Computed values

crystal	space group	system	functional	result	measured
KNaMn2As2	P4/nmm	-	r2SCAN meta-GGA	mass density 3.93 g/cm3; energy above the convex hull of competing phases 5 meV/atom; cohesive energy (E_coh) 3.04 eV/atom	-
Y₂WOs₃	No. 194	-	DFT (PBE)	mass density 13.90 g/cm3; cohesive energy (E_coh) 7.26 eV/atom; total DOS at the Fermi energy 1.12 per eV per atom	-
MnCuSn	No. 129	-	r2SCAN meta-GGA	mass density 7.50 g/cm3; cohesive energy (E_coh) 3.49 eV/atom; total DOS at the Fermi energy 0.295 per eV per atom	-
PtGeS	No. 29	-	DFT (PBE)	mass density 9.50 g/cm3; energy above the convex hull of competing phases -172 meV/atom; cohesive energy (E_coh) 4.70 eV/atom	-
Mn₂FeIr₅B₂	No. 127	-	r2SCAN meta-GGA	mass density 15.05 g/cm3; energy above the convex hull of competing phases -54 meV/atom; cohesive energy (E_coh) 6.30 eV/atom; total DOS at the Fermi energy 0.35 per eV per atom	-
Li₃Al₃Te₂O₁₂	No. 146	-	r2SCAN meta-GGA	mass density 4.85 g/cm3; energy above the convex hull of competing phases 62 meV/atom; cohesive energy (E_coh) 4.91 eV/atom	-
SrGeB₂O₆	No. 103	no spin	r2SCAN meta-GGA	mass density 4.28 g/cm3; cohesive energy (E_coh) 6.00 eV/atom	-
boron fluoride oxide (BOF)	No. 36	-	r2SCAN+rVV10	mass density 2.59 g/cm3; energy above the convex hull of competing phases 20 meV/atom; cohesive energy (E_coh) 6.10 eV/atom	-
Sc₃Ti₃Al₂Ge₂	No. 25	-	DFT (PBE)	mass density 4.31 g/cm3; energy above the convex hull of competing phases 44 meV/atom; cohesive energy (E_coh) 4.82 eV/atom; total DOS at the Fermi energy 0.78 per eV per atom	-
Sc₃Co₄Ge₄	No. 71	-	r2SCAN meta-GGA	mass density 6.58 g/cm3; energy above the convex hull of competing phases 1 meV/atom; cohesive energy (E_coh) 4.81 eV/atom; total DOS at the Fermi energy 0.34 per eV per atom	-
NaAcRe₂O₆	No. 63	-	r2SCAN meta-GGA	mass density 9.56 g/cm3; energy above the convex hull of competing phases 114 meV/atom; cohesive energy (E_coh) 5.86 eV/atom	-
hexagonal lanthanum sesquioxide	-	-	r2SCAN+U	mass density 6.59 g/cm3	density 6.51 g/cm³ (theoretical full density)
Rb2KCoF6	Fm-3m	-	r2SCAN meta-GGA	mass density 3.91 g/cm3; energy above the convex hull of competing phases -27 meV/atom; cohesive energy (E_coh) 4.01 eV/atom	-
In2Nb3Tc3Te6	P-6	-	r2SCAN+rVV10	mass density 7.32 g/cm3; energy above the convex hull of competing phases 47 meV/atom; cohesive energy (E_coh) 4.71 eV/atom	-
RbKNaSb	F-43m	-	r2SCAN+rVV10	mass density 3.33 g/cm3; energy above the convex hull of competing phases 13 meV/atom; cohesive energy (E_coh) 1.98 eV/atom	-
Cs₄RbPtAu₃	No. 194	-	DFT (PBE)	mass density 5.41 g/cm3; energy above the convex hull of competing phases 50 meV/atom; cohesive energy (E_coh) 2.22 eV/atom	-